First-principles data

r²SCAN+SOC run on Au4CuGa2 [Pbam] finished: density of electronic states g(E) within roughly 0.4 eV on either side of the Fermi level = 0.295 states/eV per atom
PBEsol run on Hf2NbWC3 [P-1] finished: density of electronic states g(E) within roughly 0.4 eV on either side of the Fermi level = 0.353 states/eV per atom, ΔH_mix relative to Hf2W2C3 (C2/m) and Hf2Nb2C3 (C2/m) = -4.278 meV per atom
r2SCAN run on tetragonal Fe2TlS2 [#139], neutral sulfur on the thallium site, 25-atom cell finished: density of electronic states g(E) within roughly 0.4 eV on either side of the Fermi level = 0.413 states/eV per atom
r2SCAN run on rhombohedral YAg [#166] finished: density of electronic states g(E) within roughly 0.4 eV on either side of the Fermi level = 0.678 states/eV per atom
r2SCAN run on tetragonal PdNi2Sn [#123], silver incorporated on the palladium sublattice, 1 in 8 (remark: doubtful: the average over energy may be far from the value at the Fermi level itself, and can even change the other way) finished: density of electronic states g(E) within roughly 0.4 eV on either side of the Fermi level = 0.577 states/eV per atom
r2SCAN run on Cs2PdCuCl6 [I4/mmm], neutral Cs interstitial, 30-atom cell finished: density of electronic states g(E) within roughly 0.4 eV on either side of the Fermi level = 0.198 states/eV per atom
vdW-DF run on Ca2PtNiN [P4/mmm] finished: density of electronic states g(E) within roughly 0.4 eV on either side of the Fermi level = 0.384 states/eV per atom
PBEsol run on ZrPt8 [I4/mmm] finished: density of electronic states g(E) within roughly 0.4 eV on either side of the Fermi level = 0.827 states/eV per atom